Computed values

According to DFT-PBEsol, a (11-20) film of AuSnAs (about 8 Å thick (on the ordered crystal's own axes), with Ag for the outermost Au) has a density of states within about 0.2 eV of the Fermi level of 0.454 states/eV per atom.
According to DFT-HSE06, trigonal CoPdCuSn (No. 156) has a density of states within about 0.2 eV of the Fermi level of 0.293 states/eV per atom and a mean Fermi velocity of 4.430 10⁵ m/s.
At the DFT-r2SCAN level, the (0001) surface of RuIr3 (P63/mmc) (10.9 Å film) shows a density of states within about 0.2 eV of the Fermi level of 1.144 states/eV per atom.
At the DFT-PBEsol level, the (110) tetragonal RuIr4 surface (No. 87) (4.3 Å slab) shows a density of states within about 0.2 eV of the Fermi level of 1.930 states/eV per atom.